| crystal | space group | method | double refraction | refractive index (RI) |
|---|---|---|---|---|
| LaDyIn2O6 | Pmn21 | r²SCAN, of the electrons alone, at long wavelengths | 0.044 | 2.088 |
| As1 O3 Sc1 | R3m, No. 160 | r²SCAN, of the electrons alone, at long wavelengths | 0.126 | 1.936 |